Computed values

## triclinic SrLa3Ti4O12 (P1, No. 1)
r2SCAN+U results
electron band mass: 2.10 m_0

## triclinic C16H11NOS2 (P-1, No. 2)
r2SCAN+rVV10 results
electron band mass: 13.00 m_0

## triclinic AlC3NS2Cl5 (P-1, No. 2)
r2SCAN+rVV10 results
electron band mass: 3.50 m_0

## monoclinic BaYBO4 (P21/m, No. 11)
r2SCAN results
electron band mass: 1.10 m_0

## rhombohedral K2CdSnBr6 (R3, No. 146)
r2SCAN+rVV10 results
electron band mass: 0.42 m_0

## Ga2VBr2Cl6 (P-3)
r2SCAN+U+rVV10 results
electron band mass: 12.00 m_0

## monoclinic RbCuICl6 (C2, No. 5)
r2SCAN+rVV10 results
electron band mass: 17.00 m_0

## Na2GdYO4 (I-4m2)
r2SCAN results
electron band mass: 0.46 m_0

## PuSbI6 (C2)
r2SCAN+rVV10 results
electron band mass: 34.00 m_0

## monoclinic Ca2OBrF (C2/m, No. 12)
r2SCAN results
electron band mass: 0.46 m_0

## monoclinic C4H12O3P2 (C2/c, No. 15)
r2SCAN+rVV10 results
electron band mass: 0.62 m_0

## RuSe2 (Pnnm)
r2SCAN results
electron band mass: 0.60 m_0